Computed values

a Si dangling bond (backed by three Si) near the interface of HfO2 on Si(001), 0.6 Å into the Si from interface 1, the upper (001) face of Si against HfO2, total charge 0, reaction: Si-F + H2O → Si-OH + HF by r2SCAN (remark: one path at one site in one model; the bonds that change differ from those named; an end point may not be fully relaxed; the path dips below its end; not checked against measurements) → final-state energy minus the summed energies of the separate neutral passivated site and gas-phase H2O molecule 0.27 eV